## Sn2Co2Si [P-3m1, trigonal]
PBEsol+DMFT results
calculated bandgap energy: 0.00 eV

## Pt4VMnMo2 [Cmmm, orthorhombic]
SevenNet-l3i5 (machine-learned potential) results
V/N: 14.9 Å³/atom

## TeO3 [R-3c], +1.2% biaxial strain in the (0001) plane
LAK results
total energy per atom referenced to zero strain: 1.001 meV/atom
average of the two in-plane principal stresses (tension taken as positive): 1.784 GPa

## 1T-palladium diselenide, -2% [0001] uniaxial strain
r2SCAN results
average transverse strain: 0.335 %

## MnGe4 [Im-3m, cubic]
HSE06 results
calculated bandgap energy: 0.00 eV

## Pd6CuAu2Zn3 [Cmmm], at 20 GPa
vdW-DF2 results
V/N: 14.7 Å³/atom

## LuCaNaH6 [P-6, hexagonal], -1.5% equibiaxial strain in (0001)
r2SCANh results
calculated bandgap energy: 4.25 eV

## Mg2SrSb2O8 [R-3, rhombohedral], lattice fixed to that of SrMg2P2O8
r2SCAN+D3(BJ) results
lowest optical phonon frequency at Γ (imaginary shown as negative): 106.8 1/cm
mean electronic dielectric constant ε∞: 3.649
directionally averaged long-wavelength refractive index: 1.910
birefringence Δn (ne − no): -0.016

## PbSnSSe [R3m]
PBEsol results
formation enthalpy: -0.50 eV atom⁻¹

## AlAuS2 [C2/c, monoclinic]
PBEsol results
remark: without LO-TO splitting
top zone-centre optical mode: 452 1/cm

## PbAuNaTe2 [P2/c, monoclinic]
optB86b-vdW results
electron band mass: 0.29 m_0

## Li10N3Br [P-6m2, hexagonal], -1% equibiaxial strain in (0001)
DSH results
calculated Eg^dir: 3.600 eV